DFT results

GGA-PBEsol gives the (001) facet of AlNbO$_4$ (space group #13) (7.3 Å film) an ionization potential of 6.63 eV.

MACE-MPA-0 (machine-learned potential) gives Ti12C3ON2 (space group Cmm2) a bulk modulus of 194 GPa.

PET-OMat-S (machine-learned potential) predicts that La$_3$In$_2$Ga$_2$ (space group #12) has a shear modulus (Hill average) of 25.35 GPa, a Young's modulus (Hill average) of 64.73 GPa, a Poisson's ratio (Hill average) of 0.277, a longitudinal speed of sound in a polycrystal of 3.572 km/s, a transverse speed of sound in a polycrystal of 1.986 km/s and an elastic Debye temperature of 214.3 K.

r²SCAN predicts that ScNi$_2$Ag (space group #123) has an energy of formation of -0.24 eV per atom.

HISS gives a film, in (0001) orientation, of Co (about 10 Å thick, with Rh for the outermost Co) (remark: doubtful) a work function of 5.41 eV.

r²SCAN predicts that the (010) surface of BaIr2Sn2 (space group Fddd) (8.6 Å film) has a theoretical band gap of 0.00 eV.

GGA-PBEsol gives the (100) facet of VFePtPd (space group #119) (7.5 Å film) (remark: doubtful) a density of states within about 0.2 eV of the Fermi level of 0.972 states/eV per atom, a spin polarisation near the Fermi level of -59.63 % and a largest spin moment on one atom of 2.750 μB.

optPBE-vdW gives the (111) facet of L12 TaRh$_3$ (space group #221) (8.9 Å film) a work function of 5.11 eV.

DFT-LDA predicts that a (111) film of Y6Al2C (about 11 Å thick (on the ordered crystal's own axes), with Sn for the outermost Al) has a work function of 3.77 eV.

DFT-LDA gives the (100) facet of Pb$_4$Se$_3$Te (space group #44) (6.2 Å film) a theoretical smallest direct gap of 0.984 eV.

N12 gives the (110) facet of ZrNi$_5$Al$_4$ (space group #123) (4.1 Å film) a work function of 4.13 eV.

HSE gives Bi4Ge3O12 (space group I-43d) a theoretical widest gap near the Fermi level of 4.958 eV and a theoretical gap between filled and empty levels of 4.958 eV. In the lab, it shows a band gap of 4.1 eV (eulytite, 298 K, approximate).

r²SCAN+SOC gives Nb$_3$In (space group #123) a theoretical band gap of 0.00 eV. Measurements on Nb3In (Pm-3n) find a band gap of 0 eV (a metal, no gap).

BEEF-vdW gives a neutral interstitial hydrogen atom in HgCr$_2$O$_4$ (space group #141) (28-atom cell) (remark: doubtful) a net spin moment of the cell of 0.317 μB and a largest spin moment on one atom of 2.820 μB.

optB88-vdW gives Sr$_2$AuCu$_3$Sn$_4$ (space group #115) a density of states within about 0.4 eV of the Fermi level of 0.420 states/eV per atom.

GGA-PBEsol gives Co$_4$Pd$_8$NiPt$_3$ (space group #160) a density of states within about 0.4 eV of the Fermi level of 1.197 states/eV per atom, a spin polarisation near the Fermi level of -39.88 % and a largest spin moment on one atom of 1.971 μB.

GGA-PBEsol gives Ni$_2$BiSbAs$_2$ (space group #4) a density of states within about 0.4 eV of the Fermi level of 0.437 states/eV per atom.

r²SCAN gives a molybdenum-on-tantalum substitution (site 2 of 2) in LuScTa$_2$O$_8$ (space group #3) (1 in 4) a lattice constant a of 4.925 Å, a lattice constant b of 5.679 Å, a lattice constant c of 5.181 Å, a mean distance from the doped site to its 6 nearest neighbours of 1.991 Å and a change in volume per atom of -0.538 %.

r²SCAN+rVV10+SOC gives a two-dimensional crystal of PtVMoSe$_6$ (space group #8) (1 layer) a cleavage energy of 0.47 J/m².

r²SCAN predicts that a lead-on-tin substitution in Pd$_9$NiSn$_2$ (space group #123) (1 in 4) has a density of states within about 0.4 eV of the Fermi level of 0.770 states/eV per atom and a spin polarisation near the Fermi level of -30.95 %.

MACE-MPA-0 (machine-learned potential) gives a neutral interstitial carbon atom in CrIrPt$_2$ (space group #123) (32-atom cell, from the pure elements) a defect formation energy of 1.40 eV.

GGA-PBEsol gives Zr$_3$NbBi (space group #12) an elastic Debye temperature of 266.6 K.

r²SCAN gives the (110) facet of MnAl (space group #221) (10.3 Å film) a surface energy of 1.49 J/m².

HISS predicts that Sc$_3$Hf$_5$P$_8$ (space group #166) has an elastic constant C33 of 226.8 GPa, an elastic constant C44 of 119.3 GPa and a Poisson's ratio (Hill average) of 0.229.

HSE gives the (100) facet of BaVAs$_2$O$_8$ (space group #12) (4.1 Å film) a net moment of 0.08 μB per atom.

GGA-PBEsol gives the (100) facet of Ba$_2$UCuO$_6$ (space group #87) (11.4 Å film) a net moment of 0.10 μB per atom.

GGA-PBEsol gives a molybdenum-on-hafnium substitution in cotunnite HfO$_2$ (1 in 8) a substitution energy of 6.17 eV.

GGA-PBEsol gives BaCuBiSe$_3$ (space group #11) an energy of formation of -0.90 eV per atom.

GGA-PBEsol gives a neutral As vacancy (next to 3 Hf and 3 Zr) in Hf3ZrSb2As2 (space group P3m1) (32-atom cell) a density of states within about 0.4 eV of the Fermi level of 0.463 states/eV per atom.

GGA-PBEsol predicts that a neutral vacant phosphorus site in La$_6$SnP$_2$Se$_3$ (space group #2) (36-atom cell) has a density of states within about 0.4 eV of the Fermi level of 0.484 states/eV per atom.

GGA-PBEsol predicts that the (010) surface of RhNiCu2 (space group C2/m) (6.4 Å film) has a theoretical band gap of 0.00 eV.

HSE predicts that neutral cobalt on the palladium site in antiperovskite Co$_3$PdN (35-atom cell) (remark: doubtful: the cells may be in different spin or electronic states, so their differences needn't come from the stated change) has a net spin moment of the cell of 42.89 μB and a largest spin moment on one atom of 2.099 μB.